Calculated properties

We ran rev-vdW-DF2 on TiMoTe4 (P-6m2, #187) and found that its density of electronic states g(E) within roughly 0.4 eV on either side of the Fermi level is 0.423 states/eV per atom.
When niobium at the chromium position (NbCr) in L21 CrCo2Si (1 in every 8 substituted) is calculated with r²SCAN, the density of electronic states g(E) within roughly 0.4 eV on either side of the Fermi level is 0.411 states/eV per atom, the electron spin polarization in an energy window around E_F is 97.79 %, the total magnetic moment per cell is 31 μB and the maximum local spin moment is 2.325 μB.